{"compound": "hydroxylated monoclinic HfO2(-111), with 2.3 terminal OH and 2.3 bridging OH per nm²", "system": "band of the Hf-O stretch of OH bonded to Hf (mixed with the torsion of OH bonded to Hf; one mode per cell) at the reacting site before the step OH* + aniline → NHPh* + H2O, 1.3 nm² cell", "method": "PBEsol", "remark": "not checked against measurements", "IR intensity per cell with the field normal to the surface [km/mol]": 29}
{"compound": "Si(110) covered with hydrogen except at the reacting site", "system": "band of the symmetric Ge-H stretch of GeH3 bonded to Ge (one mode per cell) at the reacting site before the step GeH3* → GeH* + H2(g) (at two bonded surface atoms (Ge-GeH3 and Ge-H)), cell area 1.3 nm²", "method": "r2SCAN+rVV10", "remark": "not checked against measurements; this method's intensities are noisy on Si and Ge, and weak ones by twofold or more", "IR intensity per cell with the field normal to the surface [km/mol]": 44}
{"compound": "Ge(110) covered with hydrogen except at the reacting site", "system": "band of the antisymmetric deformation of GeH3 bonded to Ge (2 modes per cell) at the reacting site before the step GeH3* → GeH* + H2(g) (at two bonded surface atoms (Ge-GeH3 and Ge-H)), cell area 1.4 nm²", "method": "r2SCAN+rVV10", "remark": "not checked against measurements; this method's intensities are noisy on Si and Ge, and weak ones by twofold or more", "IR intensity per cell with the field normal to the surface [km/mol]": 2.4}
{"compound": "amorphous Si3N4 with 4.3 NH2 and 4.3 NH per nm²", "system": "band of the antisymmetric Si-N stretch of NH bonded to two Si (one mode per cell), 1.2 nm² cell", "method": "PBEsol", "remark": "not checked against measurements; one small patch, and a learned potential made the glass; rough, from few k-points", "IR band intensity per simulation cell (sum over both field directions parallel to the surface) [km/mol]": 300}
{"compound": "a-SiO2 (4.1 OH/nm²)", "system": "band of the Si-C stretch of CH3 bonded to Si (mixed with the motion of the slab's own bonds; one mode per cell) at the reacting site after the step O-H* + SiMe3Cl → O-SiMe3* + HCl, cell area 1.5 nm²", "method": "r2SCAN+rVV10", "remark": "not checked against measurements; one small patch, and a learned potential made the glass; the product may have lower forms; less sure, as it couples to atoms that were held", "IR intensity per cell with the field normal to the surface [km/mol]": 19}
{"compound": "amorphous Si2N2O at surface coverages of 1.7 nm⁻² for NH2, 3.4 nm⁻² for OH and 3.4 nm⁻² for NH", "system": "band of the bend of OH bonded to Si (mixed with the rock of NH2 bonded to Si; the 3rd highest in wavenumber of 3 such; one mode per cell), cell area 1.2 nm²", "method": "r2SCAN+rVV10", "remark": "not checked against measurements; one small patch, and a learned potential made the glass", "IR intensity per cell with the field normal to the surface [km/mol]": 13}
{"compound": "a-Al2O3 (7.2 OH/nm²)", "system": "band of the bend of OH bonded to two Al (the 4th highest in wavenumber of 6 such; one mode per cell), cell area 1.1 nm²", "method": "PBEsol", "remark": "not checked against measurements; one small patch, and a learned potential made the glass", "IR intensity per cell with the field normal to the surface [km/mol]": 37}
{"compound": "saturated AlN(10-10) with one Al–NH2 bond per topmost Al and one N–H bond per topmost N", "system": "band of the symmetric C-H stretch of CH3 bonded to Si (3 modes per cell) at the reacting site after the step N-H* + SiMe3(NMe2) → N-SiMe3* + HNMe2, cell area 0.9 nm²", "method": "rev-vdW-DF2", "remark": "not checked against measurements; the product may have lower forms", "IR intensity per cell with the field normal to the surface [km/mol]": 4.3}
{"compound": "fluorinated wurtzite ZnO(10-10), with 11.9 F per nm²", "system": "band of the symmetric Zn-F stretch of F bonded to two Zn (mixed with the skeletal bend at Zn bonded to two F and two O; 4 modes per cell), 1.3 nm² cell", "method": "PBEsol", "remark": "not checked against measurements", "IR intensity per cell with the field normal to the surface [km/mol]": 150}